Q: What does rev-vdW-DF2 give for cyclo[C(CH₂CH₃)CH₂CH₂CH₂CH₂](ads) on Ru(0001) (remark: some starts fell apart, so it may be short-lived)?
A: The minimum bond length from adsorbed-species carbon to surface ruthenium is 2.20 Å and the max. C-C bond length (adsorbate) is 1.54 Å.